At the HSE06 level, Sn₂Tl₂S₃ (space group C2/c, #15) shows a computed band gap of 1.08 eV.